Simulation summary

crystal & symmetry & system & functional & IP [eV] \\
\hline
CaGd2ThAs4 & R-3m & (01-18) surface & r2SCAN+rVV10 & 4.08 \\